DFT results

1. zinc-blende GeSi (F-43m), interstitial Na, ordered model, charge +1, no free-carrier scattering: HSE06 (partly with r²SCAN force constants) + T-matrix and Boltzmann transport (remark: the same calculation in r2SCAN missed its lab check on dopants that give free carriers; the real, disordered material conducts heat much less well) phonon thermal conductivity at 300 K and a defect density of 1 × 10¹⁷ cm⁻³ 133 W m⁻¹ K⁻¹, lattice thermal conductivity (LTC) with 1 × 10^18 defects/cm^3 at T = 300 K 132 W m⁻¹ K⁻¹, phononic thermal conductivity at 300 K with 1 × 10¹⁹ defects per cubic centimetre 124 W m⁻¹ K⁻¹, lattice thermal conductivity κL (300 K, 1e20 defects/cm³) 88.7 W m⁻¹ K⁻¹, phononic thermal conductivity at 300 K with 1 × 10²¹ defects per cubic centimetre 41.5 W m⁻¹ K⁻¹
2. a-In–Ga–Zn–O with cation ratio In:Ga:Zn = 10:1:1, O atom (bonded to 3 In and 1 Zn at 2.11 to 2.18 Å), defect-free, melt-quenched sample 1: HSE06 on r²SCAN geometries (remark: such values missed their lab check; a learned potential made the glass) ¹⁷O quadrupolar coupling constant C_Q 1.85 MHz